Computed values

According to ωB97M-V//ωB97X-D3(BJ), the gas-phase dissociative ionization e⁻ + Si(OH)2(OMe) → Si(OH)(OMe) + OH⁺ + 2 e⁻ (remark: not checked against measurements) has a thermochemical reaction threshold ΔE(0 K) of 16.18 eV. At the r²SCAN level, Fe in an interstitial position (Fe(i)) in 4H-SiC in #186 (4H, neutral charge state, 2 unpaired electrons) (remark: rough, as an atom is too loosely held to be harmonic) shows a bond-stretching force constant k between Fe and its nearest C neighbor of 11.5 eV/Å², a k_stretch(Fe–C) for the 2nd closest C atom to Fe of 8.8 eV/Å², a Fe–C bond-stretching force constant k (3rd–4th closest C atoms) of 11.4 eV/Å², a k_stretch(Fe–Si) for the 2 nearest Si atoms of 8.2 eV/Å², a Fe–Si stretching force constant for the 3rd nearest Si atom of 4.8 eV/Å² and a bond-stretching force constant k between Fe and its 4th closest Si atom of 7.1 eV/Å². According to LAK with a full core hole on r2SCAN geometries, an O atom (neighbours Ga at 1.85 Å (which has 4 O), Zn at 2.01 Å (4 O), Ga at 2.09 Å (5 O), Zn at 2.21 Å (5 O); 3.75 Å from the defect) at an O vacancy (charge 0; the missing O was bonded to 2 In and 1 Zn; nearest metals In at 1.8 Å, In at 1.8 Å, Zn at 2.9 Å, Zn at 3.4 Å and Ga at 3.6 Å) in amorphous form of InGaZnO4 (remark: such values missed their lab check; a learned potential made the glass) has an O K-edge onset energy relative to that of the same atom in the defect-free cell of 0.45 eV and an O K-edge XAS spectral centroid relative to that of the same atom in the absence of the defect of 0.10 eV. At the r2SCAN+rVV10 level, yttrium and scandium co-doped monoclinic HfO2 (P21/c) on 3.12% and 3.12% of cation sites respectively, with 1.56% of O sites vacant for charge compensation (zero pressure, one Hf30YScO63 SQS) (remark: not checked against measurements) shows a pseudocubic short-axis length of 5.107 Å, an intermediate pseudocubic lattice constant of 5.189 Å and a largest pseudocubic lattice parameter of 5.264 Å. At the r2SCAN-D4//ωB97X-D3(BJ) level, the separation of gas-phase Co(OH) into neutral Co and OH fragments (remark: not checked against measurements) shows a BDE at 0 K of 3.59 eV. According to RPBE//rev-vdW-DF2, Ru(10-15) with adsorbed CNH2 (remark: the same calculation in rev-vdW-DF2 missed its lab check) has a formation energy relative to CH4(g), NH3(g) and H2(g) of 1.29 eV. According to r²SCAN, Sn on Si's site next to a vacancy of O in alpha-quartz SiO2 in P3221 (charge +2) has a Bader charge on a single O atom at 4.9 Å from the defect centre of -1.58 e, a Bader charge on a single O atom at 5.2 Å from the defect centre of -1.61 e, a q_Bader(Si) averaged over 2 atoms 5.8 Å from the defect center of 3.21 e, a Bader charge on a single Si atom at 5.9 Å from the defect centre of 3.23 e and a Bader charge on a single O atom at 7.2 Å from the defect centre of -1.61 e. At the r2SCAN+rVV10 level, an O atom (in OH; bonded to H, and to Ta of the surface) of reacted acetylacetone (enol) (split into C5H7O (on Ta) and OH (on Ta)) on clean, distorted cubic TaN(100) surface (adsorbed at a surface density of 0.65 × 10¹⁴ per cm²) (remark: the thin slab distorts; the surface is metastable, as it has a lower form; other products may be lower) shows a bonded O–H distance of 0.97 Å, an O(adsorbate)-Ta(surface) bond distance of 1.92 Å and a z − z(top heavy atom of the adsorbate-free surface) of 1.5 Å. At the PBE0-D4//rev-vdW-DF2 level, solid Ru(C12H13)(C5Me5) (C12H13 has SMILES CC1(C)C=CC=C2C=CC=C[C-]21) (P21/c molecular crystal with 4 formula units in the primitive unit cell) (remark: the same calculation in rev-vdW-DF2 missed its lab check on differences between like compounds) shows a static-lattice sublimation energy of 97.8 kJ mol⁻¹, a subl. enthalpy (298 K, ΔE_static − 2RT approximation) of 92.8 kJ mol⁻¹ and a D4 London dispersion contribution to the sublimation energy (no vibrations) of 118.8 kJ mol⁻¹. According to harmonic transition-state theory on RPBE//rev-vdW-DF2, the reaction CuCl* → Cu* + Cl* on Al-terminated θ-CuAl2(001) precovered with 15.7 Al per nm² (1.46 nm² cell) (remark: the surface itself rearranges; an adsorbed state may be short-lived; it may split as it lands) has a log10(k1/s⁻¹), forward step, T = 200 °C of 11.9, a log10(k1/s⁻¹), forward step, T = 300 °C of 12.0 and a log10(k1/s⁻¹), forward step, T = 400 °C of 12.1. According to ωB97M-V//ωB97X-D3(BJ), electron-impact ion-pair formation from gas-phase WF2Cl4 giving WF2Cl3⁺ and Cl⁻ (remark: not checked against measurements) has a thermochemical reaction threshold ΔE(0 K) of 7.42 eV. At the optB88-vdW//r2SCAN+rVV10 level, the reaction MoOCl4 → MoOCl3* + Cl* on bare amorphous Al2O3 surface (supercell area of 1.11 nm²) (remark: r2SCAN+rVV10 missed its lab check on barriers; one patch of a glass that a learned potential made) shows an ETS − E(separated reactants) of -1.43 eV. At the r2SCAN-D4//ωB97X-D3(BJ) level, cleavage of the BF–Br bond in gas-phase BFBr (remark: not checked against measurements) shows a BDE at 0 K of 2.57 eV. At the r²SCAN level, one added water molecule (whole or as two hydroxyls) in amorphous In-Zn oxide (In:Zn = 2:1) (charge 0, as two hydroxyls, with O bonded to Zn at 1.99 Å, In at 2.29 Å, In at 2.33 Å, and O bonded to Zn at 1.94 Å, Zn at 2.06 Å, In at 2.37 Å) (remark: a learned potential made the glass) shows a highest harmonic LVM wavenumber of the defect in a rigid host of 3696 1/cm and an average Bader effective charge of the O in question of -1.27 e. According to r2SCAN+rVV10, tetragonal-phase ZrO2 with space group P42/nmc (coherent with the (001) plane of the polar phase at +1% biaxial strain, in its own most stable orientation) has an average Born effective charge of Zr of 5.41 e and an average Born effective charge of O of -2.71 e. According to B2GP-PLYP-D3(BJ)//ωB97X-D3(BJ), the gas-phase ion-pair formation e⁻ + CrBr4 → CrBr3⁺ + Br⁻ + e⁻ (remark: not checked against measurements; the double hybrid and the other functionals disagree; spin-contaminated; a ground state's spin is unsure) has a thermochemical reaction threshold ΔE(0 K) of 9.19 eV.